Computed values

According to PBEsol+D3(BJ), a neutral missing bromine atom (v<sub>Br</sub>) in orthorhombic CsKBrI (Pmm2) (biaxially strained by +1% in the (100) plane (ordered-cell indices), supercell of 32 atoms) (remark: doubtful: the moment doesn't fit the electron count, so bands are partly filled on this k-mesh) has a net spin magnetic moment per cell of 0.750 μB and a maximum site-projected spin moment of 0.099 μB. According to DFT-PBEsol, an antimony atom occupying a germanium lattice site (Sb<sub>Ge</sub>) (site 1 of 5) in triclinic Si<sub>7</sub>Ge<sub>5</sub>N<sub>16</sub> (P1) (1 in every 5 substituted) has a net spin magnetic moment per cell of 0.998 μB and a maximum site-projected spin moment of 0.214 μB. At the DFT-r2SCAN level, an indium atom occupying a germanium lattice site (In<sub>Ge</sub>) (4-fold site) in cubic spinel germanium nitride (1 in every 12 substituted) shows a net spin magnetic moment per cell of 0.972 μB and a maximum site-projected spin moment of 0.109 μB. According to DFT-PBE, Zn substituting for Au in Na5AuO2S (P4/mmm) (1 in 4) (remark: doubtful: the moment doesn't fit the electron count, so bands are partly filled on this k-mesh) has a net spin magnetic moment per cell of 0.558 μB and a maximum site-projected spin moment of 0.041 μB. According to DFT-HSE06, neutral bismuth on the tellurium site (Bi<sub>Te</sub>) in a sheet of Bi<sub>2</sub>Te<sub>2</sub>Se (with -1% equibiaxial in-plane strain applied to a 35-atom cell) (remark: doubtful) has a net spin magnetic moment per cell of 1 μB and a maximum site-projected spin moment of 0.286 μB. At the DFT (LDA) level, a neutral interstitial hydrogen atom (H<sub>i</sub>) in tetragonal SnSi<sub>7</sub>Ge<sub>8</sub> (I-4m2) (calculated in a cell of 32 atoms) (remark: doubtful) shows a net spin magnetic moment per cell of 0.156 μB and a maximum site-projected spin moment of 0.019 μB. According to DFT (LDA), an iodine atom occupying a selenium lattice site (I<sub>Se</sub>) (site 3 of 3) in a sheet of W<sub>2</sub>MoS<sub>3</sub>Se<sub>3</sub> (x_I = 16.7%) (remark: doubtful) has a net spin magnetic moment per cell of 0.308 μB and a maximum site-projected spin moment of 0.133 μB. At the r2SCAN+D4 level, a neutral nitrogen self-interstitial (N<sub>i</sub>) in triclinic indium gallium aluminum nitride (In<sub>3</sub>GaAl<sub>2</sub>N<sub>6</sub>) (P1) (calculated in a cell of 24 atoms) shows a net spin magnetic moment per cell of 1 μB and a maximum site-projected spin moment of 0.402 μB. At the DFT-PBEsol level, Si substituting for P in wurtzite AlP (P63mc) (1 in 18) (remark: doubtful) shows a net spin magnetic moment per cell of 0.499 μB and a maximum site-projected spin moment of 0.072 μB. According to DFT (LDA), a neutral missing aluminum atom (v<sub>Al</sub>) in 2H-aluminum nitride (calculated in a cell of 36 atoms) has a net spin magnetic moment per cell of 3 μB and a maximum site-projected spin moment of 0.663 μB. At the PBE+D3(BJ) level, a gold atom occupying a copper lattice site (Au<sub>Cu</sub>) in tolbachite (copper(II) chloride) (x_Au = 8.33%) (remark: doubtful: the moment doesn't fit the electron count, so bands are partly filled on this k-mesh) shows a net spin magnetic moment per cell of 8.717 μB and a maximum site-projected spin moment of 0.486 μB. At the r2SCAN+rVV10 level, a gallium atom occupying a tin lattice site (Ga<sub>Sn</sub>) in monoclinic SnGeSiN<sub>4</sub> (P2<sub>1</sub>/m) (1 in every 4 substituted) shows a net spin magnetic moment per cell of 1 μB and a maximum site-projected spin moment of 0.246 μB. At the DFT-PBEsol level, a neutral missing phosphorus atom (v<sub>P</sub>) (next to 3 Al and 1 In) in orthorhombic indium aluminum phosphide (InAl<sub>2</sub>P<sub>3</sub>) (Imm2) (calculated in a cell of 30 atoms) (remark: doubtful: the moment doesn't fit the electron count, so bands are partly filled on this k-mesh) shows a net spin magnetic moment per cell of 0.770 μB and a maximum site-projected spin moment of 0.049 μB. At the DFT-PBEsol level, a neutral missing scandium atom (v<sub>Sc</sub>) in hexagonal indium scandium aluminum oxide (In<sub>2</sub>ScAlO<sub>6</sub>) (P-6m2) (calculated in a cell of 40 atoms) shows a net spin magnetic moment per cell of 3 μB and a maximum site-projected spin moment of 0.485 μB. According to revPBE+D3, a neutral missing calcium atom (v<sub>Ca</sub>) in tetragonal calcium copper fluoride (CaCuF<sub>4</sub>) (I4/mcm) (calculated in a cell of 24 atoms) has a net spin magnetic moment per cell of 2 μB and a maximum site-projected spin moment of 0.347 μB. According to DFT-r2SCAN, a neutral Ge vacancy (site 2 of 5) in SiGe5N8 (Pm) (28-atom cell) has a net spin magnetic moment per cell of 4 μB and a maximum site-projected spin moment of 0.749 μB. According to DFT-PBEsol, an antimony atom occupying a sulfur lattice site (Sb<sub>S</sub>) (site 2 of 3) in orthorhombic Mg<sub>7</sub>S<sub>6</sub>Se (Imm2) (x_Sb = 8.33%) (remark: doubtful: the k-mesh, or the interpolation on it, may be too coarse) has a net spin magnetic moment per cell of 0.334 μB and a maximum site-projected spin moment of 0.085 μB. At the DFT-PBEsol level, a fluorine atom occupying an oxygen lattice site (F<sub>O</sub>) (site 1 of 2) in rhombohedral yttrium scandate (R32) (1 in every 18 substituted) shows a net spin magnetic moment per cell of 0.970 μB and a maximum site-projected spin moment of 0.151 μB. At the DFT-PBEsol level, a nitrogen atom occupying an oxygen lattice site (N<sub>O</sub>) (3-fold site) in rhombohedral sodium lithium niobium oxide (NaLiNb<sub>2</sub>O<sub>6</sub>) (R3) (x_N = 8.33%) shows a net spin magnetic moment per cell of 0.999 μB and a maximum site-projected spin moment of 0.482 μB. At the DFT-PBEsol level, a nitrogen atom occupying an oxygen lattice site (N<sub>O</sub>) (site 6 of 6) in orthorhombic hafnium tungsten oxide (HfWO<sub>5</sub>) (Pmm2) (x_N = 5%) shows a net spin magnetic moment per cell of 1.008 μB and a maximum site-projected spin moment of 0.518 μB. According to WC, a neutral missing zinc atom (v<sub>Zn</sub>) in rhombohedral CdZnGe<sub>2</sub>O<sub>6</sub> (R3) (calculated in a cell of 40 atoms) has a net spin magnetic moment per cell of 2 μB and a maximum site-projected spin moment of 0.143 μB. According to DFT (LDA), a nickel atom occupying an arsenic lattice site (Ni<sub>As</sub>) in tetragonal calcium bismuth arsenide (Ca<sub>4</sub>BiAs) (I4mm) (1 in every 5 substituted) (remark: doubtful) has a net spin magnetic moment per cell of 0.000 μB and a maximum site-projected spin moment of 0.000 μB. According to DFT-PBE, a boron atom occupying a silicon lattice site (B<sub>Si</sub>) in zinc silicate-II (1 in every 4 substituted) has a net spin magnetic moment per cell of 1 μB and a maximum site-projected spin moment of 0.154 μB. According to DFT-PBEsol, a tantalum atom occupying a molybdenum lattice site (Ta<sub>Mo</sub>) (next to 2 S, 1 Se and 3 Te) in a sheet of Mo<sub>4</sub>SeS<sub>3</sub>Te<sub>4</sub> (1 in every 16 substituted) has a net spin magnetic moment per cell of 0.995 μB and a maximum site-projected spin moment of 0.086 μB.